According to PBEsol, HCrSe2 in Cmcm has a ΔHf of -0.26 eV per atom.

At the LDA level, ZnMg2O3 in P63mc, no. 186 shows a D_calc of 3.909 g/cm³, a mean distance to the closest neighbouring atom of 1.952 angstrom, a unit cell dimension a of 3.241 angstrom and a length of lattice vector c of 15.13 angstrom.

According to PBE+U, MnNiAs2O6 in C2/c has a net spin moment of 0.50 μB/atom.

At the PBE level, Tl3AsSe3 in R3m, no. 160 (under biaxial strain of +1% in the (10-10) plane) shows a conduction-band effective mass of 0.40 m₀.

According to LDA, SnGeSeTe in Pmc21, no. 26 (under biaxial strain of +1% in the (100) plane) has an average volume per atom of 26.5 Å³ per atom.

According to SevenNet-l3i5 (machine-learned potential), ZnCs2S2 in Ibam, no. 72 (under biaxial strain of +4.5% in the (001) plane) has an E_strain of 11.20 meV per atom and a ⟨σ∥⟩ (tension positive) of 1.068 GPa.

At the PET-OMat-S (machine-learned potential) level, PdFe in R-3m, no. 166 shows a bulk modulus of 158 GPa.

At the LDA level, W4N3 in I4/mmm, no. 139 shows a ΔHf of -0.29 eV per atom.

At the r2SCAN level, TiCrN2 in P4/mmm, no. 123 (ε_[001] = -3%, uniaxial) shows a net spin moment of 0.63 μB/atom.

At the PBEsol+D3 level, ZnGa2S4 in I-42m (remark: doubtful: it includes the strain energy of another functional's geometry) shows a ΔE (vs. I-4 phase) of 5.05 meV per atom.

According to PBEsol, Cd2SrF6 in P-3m1, no. 164 has an elastic stiffness c33 of 132.5 GPa, an elastic stiffness c44 of 40.02 GPa, a ν (Hill average) of 0.357, a longitudinal acoustic velocity (polycrystalline average) of 4.854 km/s, a transverse elastic wave velocity in the polycrystal of 2.290 km/s and a Debye temperature derived from elastic moduli of 318.9 K.

According to WC, Cd4Se3Te in Cm, no. 8 ([010], [100] shear strain component = +2.25%) has a calculated smallest direct gap of 0.356 eV.

At the PBEsol level, SnSiO4 in Cc (+1.2% uniaxial strain along [010]) (remark: doubtful) shows a directionally averaged hole effective mass (harmonic mean) of 4.070 m₀.

According to PBEsol, Zn3MgSe2Te2 in P3m1, no. 156 (+2.4% biaxial strain parallel to (0001), zero out-of-plane strain) has a directionally averaged hole effective mass (harmonic mean) of 0.300 m₀, an E_strain of 10.19 meV per atom and a ⟨σ∥⟩ (tension positive) of 2.581 GPa.

According to PET-OMat-S (machine-learned potential), TaNb2P3 in P-6m2 has a bulk modulus of 190 GPa.

At the PBEsol level, wurtzite MgTe in P63mc, no. 186 (+3% biaxial strain parallel to (10-10), zero out-of-plane strain) shows a directionally averaged hole effective mass (harmonic mean) of 0.482 m₀.